Calculated properties

| formula | system | theory | remark | ⁷³Ge quadrupolar coupling constant [MHz] | Voronoi atomic spin population ρ [electrons] |
|---|---|---|---|---|---|
| quartz-type germanium(IV) oxide | pair made of a fluorine-on-oxygen substitution and an oxygen vacancy defect, charge 0, spin 1/2, about C1 symmetry, nucleus: Ge with 3 O at 1.78 to 1.79 Å, with the most spin | DD-PBE0 on HSE06 geometries | this charge is never the stable one | 28.3 | 0.321 |